Crystal & Symmetry & Case & Method & Remark & Equilibrium activation energy Q for diffusion via Ir vacancies in the Ir-rich limit, measured from its lowest-energy site [eV] & Equilibrium activation energy Q for diffusion via Ir vacancies in the Si-rich limit, measured from its lowest-energy site [eV] \\
\hline
IrSi & Pnma & dissolved Mn, rich limits set by the pure elements or spontaneous vacancies, ignoring other compounds & optB86b-vdW on r2SCAN geometries & the same calculation in r2SCAN missed its lab check & 4.23 & 2.93 \\